First-principles data

Within optB88-vdW, Sr2Pd3In (R-3m) is found to have a lowest zone-center optical phonon frequency (negative if imaginary) of 55.97 cm-1.
Within WC, CdY2Ag (P4/mmm) is found to have a lowest zone-center optical phonon frequency (negative if imaginary) of 88.91 cm-1.
Li₃TaSe₃S (#8) was studied in PET-OMAD-S (machine-learned potential), where its lowest zone-center optical phonon frequency (negative if imaginary) equals 45.34 cm-1.
Within r2SCAN, intermetallic Zr₂Ir₃Al₂ (#166) (cell parameters taken from Zr₂Ir₃In₂) is found to have a lowest zone-center optical phonon frequency (negative if imaginary) of 70.52 cm-1.
Within r2SCAN, the aluminum boride AlB₂ (#191) is found to have a lowest zone-center optical phonon frequency (negative if imaginary) of 302.0 cm-1.
Within PBEsol, C15 YbCo₂ is found to have a lowest zone-center optical phonon frequency (negative if imaginary) of 118.9 cm-1.
Within SevenNet-0 (machine-learned potential), Mg2HgZn5Se8 (P3m1) (+1.5% uniaxial strain along [11-20]) is found to have a lowest zone-center optical phonon frequency (negative if imaginary) of 14.47 cm-1.
Within PET-MAD-S 1.6 (machine-learned potential), In₅Ga₂P₃Sb₄ (#160) (remark: metallic, and in good metals electrons carry most of the heat; the lattice part leaves out scattering by electrons, so may be too high) is found to have a lowest zone-center optical phonon frequency (negative if imaginary) of 23.65 cm-1, an average κ_L at 300 K of 5.492 W/m-K, a basal-plane (⊥ c) lattice thermal conductivity at T = 300 K of 5.747 W/m-K, a c-axis phonon thermal conductivity κ_ph at T = 300 K of 4.984 W/m-K and a directionally averaged lattice thermal conductivity at 300 K without isotope scattering of 5.512 W/m-K.